Simulation summary

Calculations on a (001)-oriented surface of La2SO6 [#15] (4.0 Å slab) with LDA yield an electron affinity of 1.37 eV.

With SCAN, we obtain for a sheet of GeSSe (remark: doubtful) an electron affinity of 6.03 eV.

Calculations on a two-dimensional structure of P2S3 (diphosphorus trisulfide) [#2] (2-layer) with PBE0@PBE yield an electron affinity of 2.83 eV.

Calculations on a (010)-oriented surface of Au2O3 (gold(III) oxide) [#43] (9.6 Å slab) with PBEsol yield an electron affinity of 6.34 eV.

With PBEsol, we obtain for a (11-20)-oriented surface of GeSi4C [#156] (3.6 Å slab) an electron affinity of 4.46 eV.

Calculations on a two-dimensional structure of β-lead(II) oxide [#57] (2-layer) with LDA yield an electron affinity of 2.76 eV.

Calculations on a (110)-oriented surface of Na2HgO2 [#139] (4.9 Å slab) with PBE yield an electron affinity of 2.81 eV.

With PBEsol, we obtain for a (100)-oriented surface of InGaSTe [#31] (6.1 Å slab) an electron affinity of 4.81 eV.

Calculations on a (110)-oriented surface of RbAuO [#139] (7.0 Å slab) with PBEsol yield an electron affinity of 1.78 eV.

With HSE06@PBE, we obtain for a (110)-oriented surface of chalcopyrite zinc germanium phosphide [#122] (5.8 Å slab) an electron affinity of 4.97 eV. As measured, ZnGeP2 (I-42d) has an electron affinity of 3.5 eV.

With HSE03, we obtain for a slab cut parallel to the (110) plane of CuZnO2 (film thickness ca. 8 Å, Miller indices {110} in the underlying tetragonal lattice, Mg substitution at the outermost Cu positions) an electron affinity of 2.97 eV.

Calculations on a (100)-oriented surface of CdHgZnTe3 [#44] (6.7 Å slab) with PBEsol yield an electron affinity of 3.86 eV.

Calculations on a (010)-oriented surface of MgZnO2 [#8] (6.5 Å slab) with LDA yield an electron affinity of 3.53 eV.

Calculations on a two-dimensional structure of InSbSTe2 [#160] (1 monolayer) with MS2 (remark: doubtful) yield an electron affinity of 5.22 eV.

With PBEsol, we obtain for a (11-20)-oriented surface of B3N2P [#156] (5.5 Å slab) an electron affinity of 4.21 eV.

Calculations on a (010)-oriented surface of hydrophilite (calcium chloride) (16.2 Å slab) with HSE06@PBE yield an electron affinity of 1.98 eV.